Simulation summary

## α-cristobalite SiO2(101) with 4.9 single silanols per nm², reaction O-Y(C5H5)2* + H2O → O-Y(C5H5)(OH)* + CpH (co-reactant's ligand exchange; following O-H* + YCp3 → O-Y(C5H5)2* + CpH; the grafted Y is bonded to one O and one OH of the surface), 1.63 nm² cell
RPBE//r2SCAN+rVV10 results
remark: not checked against measurements; includes a rearrangement of the surface
initial-state adsorption energy ΔE_ads (negative if energetically favourable): -0.75 eV